monoclinic GaInSSe in Cm by r2SCAN+D3(BJ) -> E_f -0.7 eV/atom
trigonal Mg₂CaAsP in P3m1, 1 + 1 superlattice by PET-MAD-S 1.6 (machine-learned potential) -> E_f -1.1 eV/atom